First-principles data

When an atomically thin sheet of BiSbSe3 (-1% biaxial strain in its plane) is calculated with DFT (PBEsol), the mean nearest-neighbor separation is 2.835 Å, the thickness d from the bottommost to the topmost atom is 6.989 Å, the smallest first-neighbour distance of selenium is 2.779 Å and the distance from selenium to the furthest atom in its first coordination sphere is 3.040 Å. We ran DFT (PBE) on InGaN2 [P3m1] (+3% biaxial strain in the (11-20) plane, other dimensions held) and found that its mean nearest-neighbor separation is 2.056 Å, its smallest first-neighbour distance of gallium is 1.991 Å and its distance from gallium to the furthest atom in its first coordination sphere is 2.113 Å. We ran r2SCAN meta-GGA on rhombohedral HfNbO4 [R-3m, No. 166] (+3.6% uniaxial strain along [0001], other dimensions held) and found that its mean nearest-neighbor separation is 2.176 Å, its smallest first-neighbour distance of hafnium is 2.180 Å and its distance from hafnium to the furthest atom in its first coordination sphere is 2.260 Å. We ran DFT (PBE) on Ga2NAs [P3m1] (+3% shear strain between [11-20] and [1-100]) and found that its mean nearest-neighbor separation is 2.135 Å, its smallest first-neighbour distance of gallium is 1.964 Å and its distance from gallium to the furthest atom in its first coordination sphere is 2.447 Å. We ran DFT (PBEsol) on an atomically thin sheet of MnFeTe2 (+2% uniaxial strain in its plane, at right angles to a shortest lattice vector, other dimensions held) and found that its mean nearest-neighbor separation is 2.549 Å, its thickness d from the bottommost to the topmost atom is 3.593 Å, its smallest first-neighbour distance of iron is 2.549 Å and its distance from iron to the furthest atom in its first coordination sphere is 2.565 Å. When orthorhombic LaMnO3 (+1.6% biaxial strain in the (001) plane, other dimensions held) is calculated with r2SCAN meta-GGA, the mean nearest-neighbor separation is 2.093 Å, the smallest first-neighbour distance of lanthanum is 2.431 Å and the distance from lanthanum to the furthest atom in its first coordination sphere is 2.814 Å. We ran DFT (PBEsol) on rhombohedral Ga5ScN6 [R3, No. 146] (on the lattice of Ga5AlN6) and found that its mean nearest-neighbor separation is 1.923 Å and its average Sc-site bond length (4 nearest neighbors) is 2.033 Å. We ran DFT (PBE) on an atomically thin sheet of WS2 (+3.2% uniaxial strain in its plane, at right angles to a shortest lattice vector) and found that its mean nearest-neighbor separation is 2.419 Å, its thickness d from the bottommost to the topmost atom is 3.114 Å, its smallest first-neighbour distance of tungsten is 2.419 Å, its distance from tungsten to the furthest atom in its first coordination sphere is 2.447 Å and its in-plane strain perpendicular to the loading direction is -0.638 %. When tetragonal Hf2GeSiO8 [I-4, No. 82] (+2.4% biaxial strain in the (110) plane, other dimensions held) is calculated with DFT (PBEsol), the mean nearest-neighbor separation is 1.801 Å, the smallest first-neighbour distance of germanium is 1.789 Å and the distance from germanium to the furthest atom in its first coordination sphere is 1.795 Å. We ran DFT (PBE) on rhombohedral LuAlO3 [R3c, No. 161] (on the lattice of InAlO3) and found that its mean nearest-neighbor separation is 1.951 Å and its average Lu-site bond length (6 nearest neighbors) is 2.246 Å. When YAl3N4 [Pm-3m] (on the lattice of ScAl3N4) is calculated with DFT (PBEsol), the mean nearest-neighbor separation is 2.094 Å and the average Y-site bond length (6 nearest neighbors) is 2.094 Å. We ran DFT (PBE) on orthorhombic MnFePtNi [Pmmm, No. 47] (+3% uniaxial strain along [100], other dimensions held) and found that its mean nearest-neighbor separation is 2.668 Å, its smallest first-neighbour distance of iron is 2.668 Å and its distance from iron to the furthest atom in its first coordination sphere is 2.677 Å.